Calculated properties

Task: estimate the GGA-PBEsol result for monoclinic ZrO2, space group P21/c, with Gd on 12.5% and Nb on 12.5% of cation sites (stress-free, one quasi-random Zr24Gd4Nb4O64 cell).
Answer: mean static k value at fixed strain 22.5, smallest principal component of the clamped static dielectric tensor 17.8, ε2^S (static, ε1^S ≤ ε2^S ≤ ε3^S, principal values) 23.6 and largest eigenvalue of the static dielectric tensor at fixed strain 26.1

Task: estimate the DFT-LDA result for yttrium-doped ZrO2, monoclinic P21/c polymorph, 6.25% cation-site substitution, 1.56% of O sites vacant as compensation (clamped to the polar phase's (001) plane at +3% biaxial strain, in its own lowest orientation, one quasi-random Zr30Y2O63 cell) (remark: not checked against measurements).
Answer: mean static k value at fixed strain 19.4, εzz(0) at fixed strain, z along the film normal, long and twofold axes perpendicular to z 21.2, average high-frequency dielectric constant ε∞ 5.17, smallest principal component of the clamped static dielectric tensor 16.9, ε2^S (static, ε1^S ≤ ε2^S ≤ ε3^S, principal values) 20.0 and largest eigenvalue of the static dielectric tensor at fixed strain 21.2

Q: What does r2SCAN+rVV10 give for monoclinic (P21/c) HfO2 with Mn on 3.12% of the cation sites and compensating vacancies on 1.56% of the O sites (stress-free, one quasi-random Hf31MnO63 cell)?
A: The mean static k value at fixed strain is 17.1, the smallest principal component of the clamped static dielectric tensor is 14.3, the ε2^S (static, ε1^S ≤ ε2^S ≤ ε3^S, principal values) is 17.9 and the largest eigenvalue of the static dielectric tensor at fixed strain is 19.1.

Q: What does r²SCAN give for polar orthorhombic (Pca21) HfO2 ((101) film at -1% biaxial strain) (remark: not checked against measurements)?
A: The mean static k value at fixed strain is 21.0, the out-of-plane static dielectric constant at fixed strain is 20.8, the average high-frequency dielectric constant ε∞ is 4.71, the static dielectric tensor component ε11 at fixed strain, with 1 along the long axis a is 18.9, the ε22^S (static) is 22.4 and the static dielectric tensor component ε33 at fixed strain, with 3 along the polar axis c is 21.7.